Computed values

We ran HSE06 on LaAgCdSb2 in P3m1, #156 and found that its computed smallest direct gap is 1.01 eV. We ran r2SCAN on W2CoB in Cmcm and found that its mass density is 15.20 g cm⁻³, its ΔE vs. competing phases is 332 meV atom⁻¹, its atomisation energy per atom is 6.66 eV per atom and its DOS at the Fermi level is 0.59 per eV per atom.